DFT results

When a free-standing (110) nanofilm (thickness 0.68 nm) of tetragonal molybdenum disilicide [I4/mmm, no. 139] (thickness: 3 atomic layers, top-side adsorbate: ordered H at 5.6 atoms/nm², temperature: 300 K, transport direction: [11̄0]) is calculated with r²SCAN (remark: not checked against measurements), the ballistic conductance divided by width (G_b/W) is 3.17 G₀/nm, the ballistic conductance per unit cross-sectional area is 0.362 ×10¹⁵ S/m², the ballistic conductance per unit area relative to bulk is 3.22, the electrical conductivity normalized to the bulk value for the same constant relaxation time is 2.45 and the ballistic conductance normalized to the clean-film value in the same crystallographic direction is 0.555.
We ran r²SCAN on a free-standing (110) nanofilm (thickness 2.32 nm) of cubic ruthenium aluminide [Pm3̄m, no. 221] (number of atomic layers: 11, T: 300 K, transport axis: [001]) (remark: not checked against measurements; magnetic here, unlike the bulk, perhaps spuriously; functionals differ widely on its moments) and found that its ballistic conductance divided by width (G_b/W) is 34.8 G₀/nm, its ballistic conductance per unit cross-sectional area is 1.16 ×10¹⁵ S/m², its ballistic conductance per unit area relative to bulk is 0.916, its electrical conductivity normalized to the bulk value for the same constant relaxation time is 0.774 and its G↑/(G↑ + G↓) in the ballistic limit (↑ = majority spin) is 50 %.
When a free-standing 0.63 nm thick (100) film of Mo [Im-3m] (4 atomic layers, 300 K, current along [011]) is calculated with PBEsol on rescaled r²SCAN geometries (remark: not checked against measurements; functionals differ widely on its moments), the ballistic conductance per unit width at E − E_F = -0.2 eV is 11.1 G₀/nm, the ballistic conductance per unit width at E − E_F = -0.1 eV is 11.7 G₀/nm, the ballistic conductance per unit width at E − E_F = +0.1 eV is 8.21 G₀/nm and the ballistic conductance per unit width at E − E_F = +0.2 eV is 7.41 G₀/nm.
We ran PBEsol on rescaled r²SCAN geometries on a free-standing 3.08 nm thick (10-10) film of MoP [P-6m2] (22 atomic layers, unlike faces with the top one P-terminated, 300 K, current along [0001]) (remark: not checked against measurements) and found that its ballistic conductance per unit width at E − E_F = -0.2 eV is 25.6 G₀/nm, its ballistic conductance per unit width at E − E_F = -0.1 eV is 23.7 G₀/nm, its ballistic conductance per unit width at E − E_F = +0.1 eV is 22.8 G₀/nm and its ballistic conductance per unit width at E − E_F = +0.2 eV is 22.1 G₀/nm.
When a free-standing (100) nanofilm (thickness 0.64 nm) of cubic titanium nitride [Fm3̄m, no. 225] (thickness: 3 atomic layers, top-side adsorbate: ordered H at 5.6 atoms/nm², temperature: 300 K, transport direction: [011]) is calculated with PBEsol on rescaled r²SCAN geometries (remark: not checked against measurements), the ballistic conductance per unit width at E − E_F = -0.2 eV is 7.45 G₀/nm, the ballistic conductance per unit width at E − E_F = -0.1 eV is 7.39 G₀/nm, the ballistic conductance per unit width at E − E_F = +0.1 eV is 7.92 G₀/nm and the ballistic conductance per unit width at E − E_F = +0.2 eV is 8.96 G₀/nm.
When a free-standing (0001) nanofilm (thickness 0.44 nm) of hexagonal tantalum disilicide [P6₂22, no. 180] (number of atomic layers: 2, T: 300 K, transport axis: [112̄0]) is calculated with PBEsol + non-self-consistent spin-orbit coupling on rescaled r²SCAN geometries (remark: not checked against measurements), the ballistic conductance per unit width at E − E_F = -0.2 eV is 3.35 G₀/nm, the ballistic conductance per unit width at E − E_F = -0.1 eV is 3.45 G₀/nm, the ballistic conductance per unit width at E − E_F = +0.1 eV is 3.40 G₀/nm and the ballistic conductance per unit width at E − E_F = +0.2 eV is 3.03 G₀/nm.
When a free-standing 2.23 nm thick (110) film of NiAl [Pm-3m] (11 atomic layers, 300 K, current along [1-10]) is calculated with PBEsol on rescaled r²SCAN geometries (remark: not checked against measurements), the ballistic conductance divided by width (G_b/W) is 26.3 G₀/nm, the ballistic conductance per unit cross-sectional area is 0.914 ×10¹⁵ S/m², the ballistic conductance per unit area relative to bulk is 0.886 and the electrical conductivity normalized to the bulk value for the same constant relaxation time is 0.786.
When a free-standing (111) nanofilm (thickness 0.69 nm) of cubic aluminum [Fm3̄m, no. 225] (thickness: 3 atomic layers, top-side adsorbate: ordered O at 7.3 atoms/nm², temperature: 300 K, transport direction: [101̄]) is calculated with r²SCAN (remark: not checked against measurements), the ballistic conductance divided by width (G_b/W) is 5.85 G₀/nm, the ballistic conductance per unit cross-sectional area is 0.656 ×10¹⁵ S/m², the ballistic conductance per unit area relative to bulk is 0.478, the electrical conductivity normalized to the bulk value for the same constant relaxation time is 0.262 and the ballistic conductance normalized to the clean-film value in the same crystallographic direction is 0.549.
When a free-standing (0001) nanofilm (thickness 1.08 nm) of hexagonal osmium [P6₃/mmc, no. 194] (number of atomic layers: 5, T: 300 K, transport axis: [11̄00]) is calculated with r²SCAN (remark: not checked against measurements), the ballistic conductance divided by width (G_b/W) is 21.7 G₀/nm, the ballistic conductance per unit cross-sectional area is 1.56 ×10¹⁵ S/m², the ballistic conductance per unit area relative to bulk is 1.38 and the electrical conductivity normalized to the bulk value for the same constant relaxation time is 1.08.
We ran PBEsol on rescaled r²SCAN geometries on a free-standing (110) nanofilm (thickness 0.57 nm) of tetragonal copper dialuminide [I4/mcm, no. 140] (5 atomic layers, Al termination on both faces, as-cut d_12 = 1.35 Å to the subsurface Al layer, ordered O overlayer on the top face, coverage 4.9 atoms nm⁻², T = 300 K, I ∥ [001]) (remark: not checked against measurements) and found that its ballistic conductance per unit width at E − E_F = -0.2 eV is 2.31 G₀/nm, its ballistic conductance per unit width at E − E_F = -0.1 eV is 2.59 G₀/nm, its ballistic conductance per unit width at E − E_F = +0.1 eV is 3.99 G₀/nm and its ballistic conductance per unit width at E − E_F = +0.2 eV is 4.68 G₀/nm.
We ran r²SCAN on a free-standing (111) nanofilm (thickness 1.86 nm) of cubic copper [Fm3̄m, no. 225] (thickness: 9 atomic layers, top-side adsorbate: ordered O at 9 atoms/nm², temperature: 300 K, transport direction: [101̄]) (remark: not checked against measurements; magnetic here, unlike the bulk, perhaps spuriously; functionals differ widely on its moments) and found that its ballistic conductance per unit width at E − E_F = -0.2 eV is 19.1 G₀/nm, its ballistic conductance per unit width at E − E_F = -0.1 eV is 19.9 G₀/nm, its ballistic conductance per unit width at E − E_F = +0.1 eV is 18.9 G₀/nm and its ballistic conductance per unit width at E − E_F = +0.2 eV is 19.0 G₀/nm.
We ran RPBE on rescaled r²SCAN geometries on a free-standing (111) nanofilm (thickness 1.98 nm) of orthorhombic titanium disilicide [Fddd, no. 70] (a < b < c setting, 32 atomic planes, Si-terminated top and bottom, as-cut spacing of 0.28 Å to the next Si plane, 300 K, I ∥ [11̄0]) (remark: not checked against measurements; partly reconstructed from the ideal cut) and found that its ballistic conductance divided by width (G_b/W) is 11.2 G₀/nm, its ballistic conductance per unit cross-sectional area is 0.433 ×10¹⁵ S/m², its ballistic conductance per unit area relative to bulk is 0.707 and its electrical conductivity normalized to the bulk value for the same constant relaxation time is 0.381.